{"compound": "Rb3As2Br6Cl3", "space_group": "P-3m1", "method": "r2SCAN+rVV10", "electric field gradient (EFG) Vzz at arsenic nuclei [×10²¹ V/m²]": -3.14, "(Vxx − Vyy)/Vzz at the As site": 0.00, "magnitude of the As quadrupole coupling constant [MHz]": 23.6, "max. NQR freq. (As) [MHz]": 11.8, "electric field gradient (EFG) Vzz at bromine nuclei [×10²¹ V/m²]": 40.5, "(Vxx − Vyy)/Vzz at the Br site": 0.01}